{"compound": "YF3(010)", "system": "reaction Y* + F* + SiCl4(g) → YCl* + SiFCl3(g) at a top Y atom (originally bonded to 8 F), 1.66 nm² cell", "method": "rev-vdW-DF2//r2SCAN+rVV10", "remark": "not checked against measurements", "ligand-uptake reaction energy [eV]": -0.32}
{"compound": "gas-phase conversion of Co(CH2CHCH2)(CO)3 to Co(CH3O)(CO)3 via protonolysis by CH3OH with release of CH3CHCH2", "method": "r2SCAN-D4//ωB97X-D3(BJ)", "remark": "the same calculation in ωB97M-V missed its lab check on transition metals' reaction enthalpies", "enthalpy of reaction at 298 K [kJ/mol]": 73.7}
{"compound": "homolytic cleavage of the Pb–Cl bond in gaseous PbCl", "method": "r2SCAN-D4//ωB97X-D3(BJ)", "remark": "not checked against measurements; an atom's spin-orbit lowering may be too small", "dissociation energy at 0 K [eV]": 3.36}
{"compound": "Rh(CH3CH(CH2)CH3)(CO)2* + H* → Rh(CO)2* + CH3CH(CH3)CH3* on the Al/Rh-terminated RhAl(110) surface", "method": "rev-vdW-DF2", "remark": "this method missed its lab check", "barrier height from the separately adsorbed reactants [eV]": 0.65}